TaTm5Ba14O24 (R-3, rhombohedral) by HSE → density 7.01 g/cm³, energy above competing phases 37 meV/atom
Bi4V3CsSb (P6/mmm, hexagonal) by r²SCAN → density 7.63 g/cm³, energy above competing phases 3 meV/atom, cohesive energy 3.17 eV/atom, states at Fermi level 0.40 per eV per atom
LaAsS (P4/nmm) by r²SCAN → density 5.73 g/cm³, energy above competing phases 50 meV/atom, cohesive energy 5.11 eV/atom, states at Fermi level 0.07 per eV per atom
Nb3S4 (P63/m) by r²SCAN+rVV10 → density 5.01 g/cm³, energy above competing phases -52 meV/atom, cohesive energy 5.97 eV/atom, states at Fermi level 0.46 per eV per atom